thortveitite-type Sc2Ge2O7, boron dopant on a germanium site, 1 in 6
functional: LDA
total spin magnetic moment of the cell: 1 μB
largest local spin magnetic moment μ_spin: 0.512 μB